{"formula": "Ag2Cd5In4Se12", "sg": "I-4", "xc": "r2SCAN+rVV10", "calculated band gap [eV]": 0.80}